DFT results

We ran DFT-r2SCAN on an O atom (bonded to 1 In, 2 Ga and 1 Zn; 3.57 Å from the defect) at an O vacancy (charge 0; the missing O was bonded to 1 In, 1 Ga and 2 Zn; nearest metals Zn at 1.4 Å, Zn at 1.7 Å, In at 2.3 Å, Ga at 2.7 Å and Ga at 3.1 Å) in amorphous phase of InGaZnO₄ (3 K/ps quench) (remark: such values missed their lab check; a learned potential made the glass; includes a lasting rearrangement of the glass) and found that its C_Q (e²qQ/h) of ¹⁷O is 3.58 MHz and its EFG asymmetry parameter η is 0.55.